formula & symmetry & case & method & remark & result \\
\hline
monoclinic Ba₂Cu₂SSe₂ & #12 & neutral vacancy on the selenium sublattice, cell size N_atoms = 28 & CAM-B3LYP & - & calculated largest eigenvalue gap in the neighborhood of the Fermi level 3.687 eV; calculated E_LUMO − E_HOMO 3.687 eV \\
tetragonal HgPPd₅ & #123 & gold incorporated on the mercury sublattice, 1 out of 4 & DFT-LDA & doubtful: it includes the strain energy of another functional's geometry & ΔE_sub 0.86 eV \\
monoclinic NiSe₆V₂ & #12 & tin incorporated on the vanadium sublattice, 1 out of 6 & r2SCAN+rVV10+SOC & doubtful: it includes the strain energy of another functional's geometry & ΔE_sub 2.92 eV \\
orthorhombic Ca₂MgS₃ & #71 & - & GGA-PBEsol & - & calculated E_gap 2.45 eV \\
rhombohedral CrGeMn₂S₆ & #146 & neutral native germanium interstitial, cell size N_atoms = 30 & PBEsol+DMFT & - & largest persistent d-electron local moment in the paramagnet 2.900 μB; largest instantaneous d-shell moment m_inst 3.193 μB \\
trigonal O₆Ru₂Sr & #162 & - & r²SCAN & - & atomic volume 13.6 Å3/atom \\
trigonal CrHf₂N₆Zr₃ & #164 & molybdenum incorporated on the hafnium sublattice, 1 out of 6 & GGA-PBEsol & doubtful & net magnetic moment of the simulation cell (spin only) 5.724 μB \\
monoclinic barium titanium oxide (BaTiO₃) & #6 & - & GGA-PBEsol & - & a-axis length 3.956 Å; b 3.956 Å; c lattice constant 4.043 Å \\